crystal & space group & case & theory & remark & N↑ − N↓ summed over all Hf atoms [electrons] & N↑ − N↓ summed over all Ni atoms [electrons] & N↑ − N↓ summed over all O atoms [electrons] \\
\hline
monoclinic hafnium oxide & P2$_{1}$/c, no. 14 & point defect Ni$_{\mathrm{i}}$, charge -1, spin 1/2, about C1 symmetry & r2SCAN on HSE06 geometries & this charge is never the stable one & 0.26 & 0.52 & 0.23 \\